Computed values

vacant O site near the junction of GeO$_{2}$ with the (111) surface of Ge (2-coordinated site (all Ge) in amorphous GeO$_{2}$, 3.0 Å away from interface 1) was studied in DFT-HSE06 (remark: one site in one model; this method missed its lab check), where its isotropic part of the 73Ge hyperfine tensor at the atom with the largest spin, charge state +1 equals -564.1 MHz. Within DFT-HSE06, a Ge dangling bond (backed by two Ge and one Si) with N in place of the Ge near the interface of SiO2 on relaxed Si0.25Ge0.75(001) (Si$_{0.25}$Ge$_{0.75}$ side of interface 2, d = 0.5 Å) (remark: one site in one model; this method missed its lab check) is found to have an isotropic part of the 73Ge hyperfine tensor at the atom with the largest spin, charge state -1 of -286.1 MHz. Ge_Al at an interfacial Al dangling bond with three N back-bonds in Si$_{3}$N$_{4}$ on the polar faces of Al$_{0.25}$Ga$_{0.75}$N (in Al$_{0.25}$Ga$_{0.75}$N, 0.7 Å from the metal-polar Al$_{0.25}$Ga$_{0.75}$N(0001)/Si$_{3}$N$_{4}$ interface (no. 1)) was studied in DFT-HSE06 (remark: one site in one model; this method missed its lab check), where its isotropic part of the 73Ge hyperfine tensor at the atom with the largest spin, charge state +1 equals -355.0 MHz.